We ran r2SCAN+rVV10 with HSE06 band edges on Fe on Cu's site in BaYCuTe3 (Cmcm) (in the growth that favours it most) and found that its defect formation energy E^f for a mid-gap Fermi level is 0.64 eV.
When the (001) face of Ba3Se4I2 (C2/c, monoclinic) (terminated by a half-occupied layer of Se over I) is calculated with r2SCAN+rVV10, the outward relaxation of surface Se atoms relative to the slab center is -0.49 Å.
When Al incorporated on the Zn sublattice in SrZnSn(PO4)2 (P-1, triclinic) (in the growth regime where the defect forms most readily) is calculated with r2SCAN with HSE06 band edges, the defect formation energy E^f for a mid-gap Fermi level is 0.69 eV.
When a S vacancy in Ag2GaAlS4 (I-4, tetragonal) is calculated with r2SCAN with HSE06 band edges, the PL FWHM (300 K, hole capture, initial charge -1) is 0.33 eV.